HSE06 on r2SCAN+rVV10 geometries gives titanium-doped HfO2, antipolar orthorhombic phase (Pbca), dopant concentration 6.25% of cation sites (film constrained in plane to the (001) net of the polar phase, biaxially strained by 0%, own lowest-energy orientation, alloy modeled by one Hf30Ti2O64 SQS) (remark: not checked against measurements) a calculated bandgap energy (counting any defect levels) of 4.70 eV.
DFT-PBEsol predicts that monoclinic Hf0.5Zr0.5O2 (P21/c) alloyed with Ti at 12.5% of the metal sites (film constrained in plane to the (111) net of the polar phase, biaxially strained by -2%, own lowest-energy orientation, alloy modeled by one Hf14Zr14Ti4O64 SQS) (remark: not checked against measurements; the monoclinic phase is strongly distorted) has a calculated bandgap energy (counting any defect levels) of 3.17 eV.
HSE06 on r2SCAN+rVV10 geometries gives polar Pca2₁ Hf0.5Zr0.5O2 containing Sc on 12.5% of cation sites together with compensating O-site vacancies on 3.12% of O sites (uniform switching through the tetragonal structure, (001) film, ε_biax = -2%, one quasirandom Hf14Zr14Sc4O62 cell) (remark: the polar phase is strongly distorted) a calculated bandgap energy (at the transition state) of 5.43 eV.
r2SCAN+rVV10 predicts that an AbbA CbbC bilayer of GaSe-type Ga2SeTe with an Te/Te interface, atomic planes Se-Ga-Ga-Te-Te-Ga-Ga-Se from the bottom (site order: bottom to top, uppercase = anion) (remark: not checked against measurements) has a calculated bandgap energy of 1.52 eV.